DFT results

* GeO (Cmce): HSEsol theoretical energy gap 2.67 eV
* Hg3S2Se (P3m1), on the lattice of Cd3S2Se: mBJ theoretical energy gap 0.28 eV
* PFeO3 (P4mm), at 5 GPa: SCAN theoretical energy gap 0.22 eV
* BAlN$_{2}$ (P$\bar{4}$m2, no. 115): LDA theoretical energy gap 2.98 eV
* ordered Ta$_{0.5}$Nb$_{0.5}$Al$_{5}$ (P312, no. 149), under biaxial strain of +1.5% in the (0001) plane: rev-vdW-DF2 theoretical energy gap 0.00 eV
* anti-Ruddlesden-Popper Ca$_{4}$Sb$_{2}$O, under biaxial strain of +1.6% in the (001) plane: HSE06@PBE theoretical energy gap 1.61 eV
* CuAu-ordered Ga$_{0.5}$Al$_{0.5}$N, external pressure of 12 GPa: HSE06@PBE theoretical energy gap 4.66 eV
* ZnPbSSe (P3m1, no. 156), +3% uniaxial deformation along [0001], cell otherwise fixed: rev-vdW-DF2 theoretical energy gap 0.54 eV